| Compound | Method | Remark | Dissociation energy D_0 [eV] |
|---|---|---|---|
| gas-phase dissociation BiPh2⁻ → BiPh + Ph⁻ | ωB97M-V//ωB97X-D3(BJ) | not checked against measurements | 2.62 |
| neutral loss of SrH from rearranged gaseous SrH$_2$⁺ yielding H⁺ | ωB97M-V//ωB97X-D3(BJ) | not checked against measurements | 10.45 |
| gas-phase dissociation InMe2(PH3)⁻ (in loosely held pieces) → InMe(PH3) + CH3⁻ | ωB97M-V//ωB97X-D3(BJ) | not checked against measurements | 2.28 |
| gas-phase dissociation Co(MeCp)H⁻ → CoH + MeCp⁻ | ωB97M-V//ωB97X-D3(BJ) | not checked against measurements | 2.54 |
| the gas-phase dissociation SiF2ClI⁺ → SiF2Cl + I⁺ | ωB97M-V//ωB97X-D3(BJ) | not checked against measurements | 3.57 |
| NH$_2$⁻ loss from WO$_2$(NH$_2$)$_2$⁻ to form WO$_2$(NH$_2$) in the gas phase | ωB97M-V//ωB97X-D3(BJ) | not checked against measurements | 4.35 |
| gas-phase dissociation PCl2(OtBu)⁺ → PCl2 + OtBu⁺ (rearranged) | ωB97M-V//ωB97X-D3(BJ) | not checked against measurements | 0.70 |
| MoO$_2$Cl$_2$(OH$_2$)⁻(g, loosely bound complex) → MoO$_2$Cl(OH$_2$)(g) + Cl⁻(g) | ωB97M-V//ωB97X-D3(BJ) | not checked against measurements | 2.66 |
| gas-phase dissociation Ti(NMe2)2⁺ → Ti(NMe2) + NMe2⁺ | ωB97M-V//ωB97X-D3(BJ) | not checked against measurements; a ground state's spin is unsure; the ion is taken intact, though it has a lower isomer | 6.58 |
| the gas-phase dissociation PCl2(NHMe)⁻ (in loosely held pieces) → PCl2⁻ + NHMe | ωB97M-V//ωB97X-D3(BJ) | not checked against measurements | 2.70 |
| the gas-phase dissociation WF5(NHtBu)⁺ → WF4(NHtBu)⁺ + F | ωB97M-V//ωB97X-D3(BJ) | not checked against measurements; the ion is at best metastable | 2.88 |
| gas-phase dissociation BMe2(NHMe)⁺ → BMe2 + NHMe⁺ (rearranged) | ωB97M-V//ωB97X-D3(BJ) | not checked against measurements | 2.60 |
| gas-phase reaction CoF$_4$⁻ → CoF$_3$ + F⁻ | ωB97M-V//ωB97X-D3(BJ) | not checked against measurements | 3.90 |
| gas-phase dissociation IrCp(CO)2⁺ → IrCp(CO) + CO⁺ | ωB97M-V//ωB97X-D3(BJ) | not checked against measurements; a ground state's spin is unsure | 9.67 |
| the gas-phase dissociation YO⁺ → Y + O⁺ | ωB97M-V//ωB97X-D3(BJ) | not checked against measurements; an atom's spin-orbit lowering may be too small | 14.71 |
| the gas-phase dissociation LaO(OH)⁺ → LaO⁺ + OH | ωB97M-V//ωB97X-D3(BJ) | not checked against measurements | 1.88 |